Computed values

[rVV10] W3Te5O (Cm): directional harmonic mean hole mass ⟨1/mh*⟩⁻¹ = 0.928 m_0, VRH shear modulus G = 22.29 GPa, Young's modulus (Voigt–Reuss–Hill average) = 56.49 GPa, isotropic Poisson ratio (VRH) = 0.267
[HSE] NbVFe (Imma), +1.2% biaxial strain in the (010) plane: V/N = 13.8 Å3/atom
[r²SCAN] AlNaAsH (P63mc) (remark: without LO-TO splitting): highest Γ-point phonon frequency = 1675 cm^-1
[SG4] ZnMg5Te6 (P-31m), -1% uniaxial strain along [0001]: theoretical bandgap = 0.00 eV
[LDA] Li6SbAs (P4/nmm), 2 + 2 superlattice: directional harmonic mean hole mass ⟨1/mh*⟩⁻¹ = 0.312 m_0
[rSCAN] Al2TiNi (P3m1): V/N = 14.4 Å3/atom
[r²SCAN] Nb3Ta2TiC3 (R3): formation enthalpy = -0.69 eV per atom
[OFR2] Pt2Ta (Cmcm): near-Fermi-level density of states (DOS, window half-width ≈ 0.2 eV) = 0.385 states/eV per atom
[HSE] MoV2TaO6 (R3) (remark: doubtful): V/N = 11.2 Å3/atom
[HSE] Zn3Fe3Ru2OsTa3 (Imm2) (remark: doubtful): alloy formation enthalpy from the F-43m parent compounds TaRuFeZn and TaOsFeZn = -11.71 meV atom⁻¹
[MACE-MPA-0 (machine-learned potential)] InZnHf (P63/mmc): stiffness matrix element C44 = 77.03 GPa, isotropic Poisson ratio (VRH) = 0.262, longitudinal acoustic velocity (polycrystalline average) = 4.005 km s⁻¹, vt (polycrystal) = 2.273 km s⁻¹, Debye temperature from elastic constants = 281.3 K
[HSE] Cs2ZnF4 (I4/mmm), on the lattice of Fr2ZnF4: theoretical smallest valence-to-conduction band gap at the same k-point = 7.416 eV